crystal; space group; theory; result
Zn9CuPd2; P-1; r2SCAN; bulk modulus B 115 GPa
CuKC2; P42/mmc; r2SCAN; energy separation between the two highest valence bands 0.00 eV